Computed values

Ba<sub>3</sub>MgAu<sub>4</sub> in Cmcm / DFT-r2SCAN / formation energy: -0.75 eV/atom
CsYSiS4 in P212121 / DFT-r2SCAN / formation energy: -1.68 eV/atom
LaLu(BO<sub>3</sub>)<sub>2</sub> in R-3 / DFT-r2SCAN / formation energy: -3.31 eV/atom
HfTiCN in R3m / DFT-PBEsol / formation energy: -1.43 eV/atom
ordered BaGe<sub>1.25</sub>Si<sub>0.75</sub>O<sub>5</sub> in P1 / DFT-HSE06 / formation energy: -2.47 eV/atom
IrTa7Nb7ReO40 in Cm / r2SCANh / formation energy: -2.70 eV/atom
ScZr<sub>2</sub>TlB<sub>5</sub> in R-3m / DFT-r2SCAN / formation energy: -0.87 eV/atom
LiCuAl<sub>2</sub>S<sub>4</sub> in Pc / DFT-r2SCAN / formation energy: -1.22 eV/atom
Sc<sub>10</sub>C<sub>5</sub>Sb<sub>4</sub>HF in P3m1 / DFT-r2SCAN / formation energy: -0.85 eV/atom
Cu<sub>3</sub>Pb in P4/nmm / DFT-r2SCAN / formation energy: 0.11 eV/atom
SrGeN<sub>2</sub> in P2<sub>1</sub>/c / DFT-r2SCAN / formation energy: -0.70 eV/atom
CaTe<sub>2</sub>O<sub>7</sub> in Imma / DFT-r2SCAN / formation energy: -1.48 eV/atom
NbAu<sub>7</sub> in Fm-3m / DFT-r2SCAN / formation energy: 0.12 eV/atom
Y<sub>7</sub>TiGeW<sub>7</sub>O<sub>32</sub> in P1 / r2SCAN+U / formation energy: -2.85 eV/atom
CrB-type YSi in Cmcm / r2SCAN+rVV10 / formation energy: -0.93 eV/atom; vs measured: formation enthalpy -135 kJ/mol (298 K)
Li3Y7Ge2S8 in P-1 / DFT-r2SCAN / formation energy: -1.95 eV/atom